Compound & Space group & Theory & V/N [A^3/atom] \\
\hline
TiNb3Ir8 & P-4m2 & GGA-PBE & 16.2 \\
ZnCdTe$_{2}$ & P-4m2, tetragonal & PET-OMat-S (machine-learned potential) & 32.8 \\
HfZrPb$_{2}$O$_{6}$ & P4/mmm, tetragonal & MACE-MPA-0 (machine-learned potential) & 14.6 \\
MoCoSi$_{4}$ & Cmme, orthorhombic & MACE-MPA-0 (machine-learned potential) & 12.7 \\